Simulation summary

## Ni5Cd4Ga (space group P4/m, tetragonal)
DFT-r2SCAN results
formation enthalpy: -0.04 eV atom⁻¹

## SnGeO3 (space group R32, rhombohedral)
PBE+D3 results
remark: doubtful: it includes the strain energy of another functional's geometry
formation enthalpy: -1.25 eV atom⁻¹

## WRu3O8 (space group P2/m, monoclinic)
DFT (LDA) results
DOS near EF (about ±0.4 eV): 0.617 states/eV per atom

## SnGe3 (space group P-6m2), +2% biaxial strain in the (0001) plane
B3PW91 results
remark: doubtful
theoretical electronic band gap: 0.27 eV